DFT results

## a shorted capacitor of polar (Pca21) Hf0.5Zr0.5O2 (111) between Rh(111) electrodes, 6 cation planes thick, ordered alloy, fcc Rh strained to fit the film, abrupt single-domain model, polarization counted from cubic fluorite, polarized from bottom to top, with one O vacancy just above cation plane 5 from the bottom (by its place in the cubic fluorite), on a site that is threefold in the bulk, one per 45 Å², neutral cell
RPBE on r2SCAN+rVV10 geometries results
remark: not checked against measurements; the defect is spread over several sites
uncorrected E_form per vacancy with μ set by O₂ at 0 K: 4.09 eV

## Pd₂Si (space group P6̄2m, No. 189), N trapped at a vacancy of Si, the lowest of the inequivalent Si sites, N next to 1 Si and 3 Pd, host Si displaced off the lattice sites
r2SCAN results
d_min(N-Si): 1.78 Å
d_min(N-Pd): 2.15 Å
separation between N and the nearest non-vacant Si site of the ideal lattice: 1.43 Å
distance from N to the nearest Si vacancy: 2.1 Å

## two-HF pathway for Si–O cleavage in the Si(OSiH₃)₂(OH)-OSiH₃ model of SiO₂ in aqueous solution, 3 extra explicit H2O, [preassociated etchant] = 1 M, associative mechanism
ωB97M-V/C-PCM//B3LYP-D4 results
remark: this method missed its lab check
Gibbs energy of activation at 25 °C taken as the largest increase from the reactants or any preceding minimum: 72.2 kJ mol⁻¹
per-bond log10 TST rate (rate in s⁻¹) for 1 M preassociated etchant at T = 25 °C: 0.1

## Pca2₁ ZrO₂ with 3.12% Ga on cation sites and 1.56% F on anion sites, no applied stress, random alloy modelled by one Zr₃₁GaO₆₃F SQS, single-domain, axis convention: 1 the longest axis, 3 parallel to P on the fluorite-referenced branch
r2SCAN+rVV10 results
remark: not checked against measurements
C11: 354 GPa
C22: 378 GPa
C33: 377 GPa
C23: 125 GPa
C13: 104 GPa
C12: 134 GPa

## amorphous SiO2 with 4.1 OH per nm², surface O atom (bonded to Si, and to Hf of the adsorbate; level with the adsorbate-free surface's top heavy atom) beside the adsorbed product of the step O-H* + HfCl4 → O-HfCl3* + HCl, coverage 0.69 per nm²
r2SCAN+rVV10 results
remark: one small patch, and a learned potential made the glass; the surface is metastable, as it has a lower form; the product may have lower forms
oxygen–silicon bond length: 1.59 Å
O–Hf(ads) bond length: 1.96 Å

## wurtzite GaN doped with 8.33% Lu on the cation sites, zero pressure, single Ga₄₄Lu₄N₄₈ SQS realization, lowest switching path found with all atoms free to move independently, 48 f.u.
PBEsol results
remark: not checked against measurements
ferroelectric switching barrier: 98.5 meV per formula unit

## wurtzite AlN doped with 33.3% Lu on the cation sites, (0001) film, equibiaxial strain -3%, one SQS realization (Al₃₂Lu₁₆N₄₈), single polarization domain
LDA results
remark: not checked against measurements
piezoelectric tensor component e33: 1.42 C/m2
piezoelectric tensor component e31: -0.75 C/m2
piezoelectric tensor component e15: -0.59 C/m2
piezoelectric stress constant e31,f of a clamped thin film: -1.45 C/m2

## clean W(110) surface, O atom (in C8H8O2Ru; bonded to C, and to W of the surface; one of 2 alike) of reacted tricarbonyl(1,3-cyclohexadiene)ruthenium (split into C8H8O2Ru (on W) and CO (on W)), at a coverage of 0.88/nm²
RPBE ΔSCF on r2SCAN+rVV10 geometries results
remark: not checked against measurements; other products may be lower
core-level O 1s binding-energy shift (relative to O bonded to C in gaseous Ru(chd)(CO)3, after adding the adsorbate-free surface's work function): -3.57 eV